DFT results

r²SCAN+rVV10 gives the etch step *OH + *OH → *O + H2O(g) (H2O forming from OH and a neighbouring OH; once the site has reacted with 2 HCl) on bare (1-102)-oriented α-Al2O3 surface (A_cell = 1.22 nm²) (remark: not checked against measurements; other bonds change too; the initial surface may have a lower form) a reaction energy (to the separated products, at the best site found) of 2.90 eV.
PW6B95-D3(BJ)//ωB97X-D3(BJ) gives the gas-phase ligand exchange Hf(CH3O)4 + Zn(C2H5)2 → Hf(C2H5)(CH3O)3 + Zn(C2H5)(CH3O) (remark: not checked against measurements) a 298 K reaction enthalpy of 107.7 kJ mol⁻¹.
PBEsol predicts that a CuInP2S6-type monolayer of AgSbP2S6 (antipolar configuration, cell rows with alternating polarization, in-plane lattice fixed to the polar form) (remark: not checked against measurements) has a total energy minus that of the polar form of -22.4 meV per 10-atom cell.
r2SCAN predicts that a Ga atom (neighbours O at 1.85, 1.93, 2.02 and 2.14 Å; H at 1.60 Å; nearest metal Zn at 2.77 Å; 1.6 Å from the defect) at an O vacancy with one H 3.7 Å away (charge -1; as H on metal; the missing O was bonded to 1 Ga and 3 Zn; the metals nearest to the vacant site are Ga at 1.3 Å, Ga at 1.7 Å, Zn at 2.3 Å, Zn at 3.3 Å and Zn at 3.4 Å) in In-Ga-Zn oxide (amorphous, 1:3:6 metal atomic ratio) (remark: not checked against measurements; a learned potential made the glass; metals trap two of the electrons, and in HSE06 such forms are almost never as stable as charge +1; without the cell's charged background, about 0.2 eV higher per unit of positive charge; with the core hole its sign may differ) has an initial-state gallium 1s core-electron binding energy minus its mean value in the film without defects of 0.26 eV and an initial-state contribution to the Ga 1s binding energy shift, referenced to the same atom with no defect present of 0.12 eV.